First-principles data

- monoclinic HfO2 [P21/c], Cr on Hf's site, net spin 2 μB at charge 0 and 3 μB at charge -1: r²SCAN (remark: such barriers missed their lab check, and real ones can be far lower) classical electron-capture energy barrier from the crossing of the configuration-coordinate curves, initial charge 0 1.17 eV, Marcus barrier for electron capture in charge state 0 1.51 eV